| formula | symmetry | system | method | spin-up minus spin-down electron count in the atom's Voronoi cell [electrons] |
|---|---|---|---|---|
| 4H-SiC | P63mc | interstitial C, 4H polytype, charge 0, spin 1, about Cs symmetry, nucleus: C with 1 C at 1.36 Å and 2 Si at 1.78 Å, part of the defect, 1.36 Å from the atom with the most spin | r²SCAN on HSE06 geometries | 0.645 |